First-principles data

Compound; System; Functional; Result
isolated neutral S–Nb atom pair; lowest electronic state identified; scalar-relativistic r2SCAN; "energy of the next electron configuration found above the lowest (0.8 Å apart) 0.55 eV; energy of the next electron configuration found above the lowest (0.9 Å apart) 0.11 eV; energy of the next electron configuration found above the lowest (1 Å apart) 0.36 eV; energy of the next electron configuration found above the lowest (1.1 Å apart) 0.51 eV; energy of the next electron configuration found above the lowest (1.2 Å apart) 0.31 eV; energy of the next electron configuration found above the lowest (1.3 Å apart) 0.85 eV"
isolated neutral Nb–Os atom pair; lowest electronic state identified; scalar-relativistic r2SCAN; "energy of the next electron configuration found above the lowest (1.8 Å apart) 0.27 eV; energy of the next electron configuration found above the lowest (2 Å apart) 0.17 eV"
isolated neutral Fe–As atom pair; lowest electronic state identified; scalar-relativistic r2SCAN; "energy of the next electron configuration found above the lowest (1.6 Å apart) 0.16 eV; energy of the next electron configuration found above the lowest (1.8 Å apart) 0.06 eV; energy of the next electron configuration found above the lowest (2 Å apart) 0.10 eV"
an isolated pair of neutral V and Hf atoms; lowest electronic state found; scalar-relativistic r2SCAN; "energy of the next electron configuration found above the lowest (0.8 Å apart) 0.33 eV; energy of the next electron configuration found above the lowest (1.1 Å apart) 0.19 eV; energy of the next electron configuration found above the lowest (1.2 Å apart) 0.59 eV; energy of the next electron configuration found above the lowest (1.4 Å apart) 0.43 eV; energy of the next electron configuration found above the lowest (1.5 Å apart) 0.19 eV; energy of the next electron configuration found above the lowest (1.6 Å apart) 0.50 eV"
isolated neutral Ga–Zr atom pair; lowest electronic state identified; scalar-relativistic r2SCAN; "energy of the next electron configuration found above the lowest (0.8 Å apart) 0.67 eV; energy of the next electron configuration found above the lowest (0.9 Å apart) 0.48 eV; energy of the next electron configuration found above the lowest (1 Å apart) 0.07 eV; energy of the next electron configuration found above the lowest (1.1 Å apart) 0.36 eV; energy of the next electron configuration found above the lowest (1.2 Å apart) 0.70 eV; energy of the next electron configuration found above the lowest (1.3 Å apart) 0.78 eV"
isolated neutral He–Cl atom pair; lowest electronic state identified; scalar-relativistic r2SCAN; "energy of the next electron configuration found above the lowest (2 Å apart) 0.56 eV; energy of the next electron configuration found above the lowest (2.2 Å apart) 0.29 eV; energy of the next electron configuration found above the lowest (2.4 Å apart) 0.15 eV; energy of the next electron configuration found above the lowest (2.6 Å apart) 0.08 eV"
isolated neutral Kr–Mo atom pair; lowest electronic state identified; scalar-relativistic r2SCAN; "energy of the next electron configuration found above the lowest (2 Å apart) 0.11 eV; energy of the next electron configuration found above the lowest (2.2 Å apart) 0.49 eV; energy of the next electron configuration found above the lowest (2.4 Å apart) 0.92 eV"
an isolated pair of neutral Be and K atoms; lowest electronic state found; scalar-relativistic r2SCAN; "energy of the next electron configuration found above the lowest (0.8 Å apart) 0.26 eV; energy of the next electron configuration found above the lowest (0.9 Å apart) 0.31 eV; energy of the next electron configuration found above the lowest (1 Å apart) 0.14 eV; energy of the next electron configuration found above the lowest (1.1 Å apart) 0.05 eV; energy of the next electron configuration found above the lowest (1.2 Å apart) 0.21 eV; energy of the next electron configuration found above the lowest (1.3 Å apart) 0.30 eV"
isolated neutral Cu–Cs atom pair; lowest electronic state identified; scalar-relativistic r2SCAN; "energy of the next electron configuration found above the lowest (1.3 Å apart) 0.85 eV; energy of the next electron configuration found above the lowest (1.4 Å apart) 0.81 eV; energy of the next electron configuration found above the lowest (1.5 Å apart) 0.81 eV; energy of the next electron configuration found above the lowest (1.6 Å apart) 0.85 eV"
an isolated pair of neutral C and Sb atoms; lowest electronic state found; scalar-relativistic r2SCAN; "energy of the next electron configuration found above the lowest (0.4 Å apart) 0.56 eV; energy of the next electron configuration found above the lowest (0.7 Å apart) 0.12 eV; energy of the next electron configuration found above the lowest (0.8 Å apart) 0.30 eV; energy of the next electron configuration found above the lowest (0.9 Å apart) 0.09 eV; energy of the next electron configuration found above the lowest (1 Å apart) 0.92 eV; energy of the next electron configuration found above the lowest (1.8 Å apart) 0.97 eV"
isolated neutral C–Rb atom pair; lowest electronic state identified; scalar-relativistic r2SCAN; "energy of the next electron configuration found above the lowest (0.125 Å apart) 0.77 eV; energy of the next electron configuration found above the lowest (0.15 Å apart) 0.73 eV; energy of the next electron configuration found above the lowest (0.2 Å apart) 0.38 eV; energy of the next electron configuration found above the lowest (0.25 Å apart) 0.41 eV; energy of the next electron configuration found above the lowest (0.3 Å apart) 0.88 eV; energy of the next electron configuration found above the lowest (0.35 Å apart) 0.53 eV"
isolated neutral Pd–Bi atom pair; lowest electronic state identified; scalar-relativistic r2SCAN; "energy of the next electron configuration found above the lowest (1.5 Å apart) 0.63 eV; energy of the next electron configuration found above the lowest (1.6 Å apart) 0.21 eV; energy of the next electron configuration found above the lowest (1.8 Å apart) 0.18 eV; energy of the next electron configuration found above the lowest (2 Å apart) 0.21 eV; energy of the next electron configuration found above the lowest (2.2 Å apart) 0.09 eV; energy of the next electron configuration found above the lowest (2.4 Å apart) 0.10 eV"